{"compound": "Be2B2O5", "space_group": "Ccc2, No. 37", "method": "DD-r²SCANH", "DD-r2SCANH minimum direct gap minus fundamental gap [eV]": 0.20}
{"compound": "trigonal HfMo2O8", "space_group": "P-3m1", "method": "DD-r²SCANH with spin-orbit coupling", "DD-r2SCANH minimum direct gap minus fundamental gap [eV]": 0.08}
{"compound": "Li7Y3Ag2P6", "space_group": "P31m, No. 157", "method": "DD-r²SCANH with spin-orbit coupling", "DD-r2SCANH minimum direct gap minus fundamental gap [eV]": 0.92}
{"compound": "alpha-BaAlF5", "method": "DD-r²SCANH with spin-orbit coupling", "DD-r2SCANH minimum direct gap minus fundamental gap [eV]": 0.02}
{"compound": "PaO2Cl", "space_group": "P63/mmc, No. 194", "method": "DD-r²SCANH with spin-orbit coupling", "DD-r2SCANH minimum direct gap minus fundamental gap [eV]": 0.19}
{"compound": "Li2Ti2O5", "space_group": "P2/m", "method": "DD-r²SCANH", "DD-r2SCANH minimum direct gap minus fundamental gap [eV]": 0.16}
{"compound": "Pb2GaTaO6", "space_group": "Fm-3m, No. 225", "method": "DD-r²SCANH with spin-orbit coupling", "DD-r2SCANH minimum direct gap minus fundamental gap [eV]": 0.00}
{"compound": "PbICl", "space_group": "Pnma, No. 62", "method": "DD-r²SCANH with spin-orbit coupling", "DD-r2SCANH minimum direct gap minus fundamental gap [eV]": 0.03}
{"compound": "SrAgTeF", "space_group": "P4/nmm, No. 129", "method": "DD-r²SCANH with spin-orbit coupling", "DD-r2SCANH minimum direct gap minus fundamental gap [eV]": 0.00}
{"compound": "Cs2TaOF5", "space_group": "I4mm, No. 107", "method": "DD-r²SCANH with spin-orbit coupling", "DD-r2SCANH minimum direct gap minus fundamental gap [eV]": 0.03}
{"compound": "LiAsSe2", "space_group": "R-3, No. 148", "method": "DD-r²SCANH with spin-orbit coupling", "DD-r2SCANH minimum direct gap minus fundamental gap [eV]": 0.05}
{"compound": "SnBr2", "space_group": "Pnma, No. 62", "method": "DD-r²SCANH with spin-orbit coupling", "DD-r2SCANH minimum direct gap minus fundamental gap [eV]": 0.10}
{"compound": "AlWO4", "space_group": "C2/m, No. 12", "method": "DD-r²SCANH with spin-orbit coupling", "DD-r2SCANH minimum direct gap minus fundamental gap [eV]": 0.04}
{"compound": "LaAuO3", "space_group": "Pbcm", "method": "DD-r²SCANH with spin-orbit coupling", "DD-r2SCANH minimum direct gap minus fundamental gap [eV]": 0.00}
{"compound": "BaSbO3", "space_group": "C2/m, No. 12", "method": "DD-r²SCANH with spin-orbit coupling", "DD-r2SCANH minimum direct gap minus fundamental gap [eV]": 0.11}
{"compound": "La3As2O7Br", "space_group": "P42/mnm, No. 136", "method": "DD-r²SCANH with spin-orbit coupling", "DD-r2SCANH minimum direct gap minus fundamental gap [eV]": 0.00}
{"compound": "Lu2TeO6", "space_group": "P42/mnm", "method": "DD-r²SCANH with spin-orbit coupling", "DD-r2SCANH minimum direct gap minus fundamental gap [eV]": 0.00}
{"compound": "TlAlAs2O6", "space_group": "P312, No. 149", "method": "DD-r²SCANH with spin-orbit coupling", "DD-r2SCANH minimum direct gap minus fundamental gap [eV]": 0.36}
{"compound": "MgAlF5", "space_group": "Immm", "method": "DD-r²SCANH", "DD-r2SCANH minimum direct gap minus fundamental gap [eV]": 0.00}
{"compound": "AcAlF6", "space_group": "R-3m", "method": "DD-r²SCANH with spin-orbit coupling", "DD-r2SCANH minimum direct gap minus fundamental gap [eV]": 0.00}
{"compound": "Al4BAs5", "space_group": "I-4, No. 82", "method": "DD-r²SCANH with spin-orbit coupling", "DD-r2SCANH minimum direct gap minus fundamental gap [eV]": 0.59}
{"compound": "Na2GeO3", "space_group": "Cmc21, No. 36", "method": "DD-r²SCANH with spin-orbit coupling", "DD-r2SCANH minimum direct gap minus fundamental gap [eV]": 0.21}
{"compound": "NaCaAs", "space_group": "F-43m, No. 216", "method": "DD-r²SCANH with spin-orbit coupling", "DD-r2SCANH minimum direct gap minus fundamental gap [eV]": 0.03}
{"compound": "NaLi5(CO3)3", "space_group": "P1, No. 1", "method": "DD-r²SCANH", "DD-r2SCANH minimum direct gap minus fundamental gap [eV]": 0.01}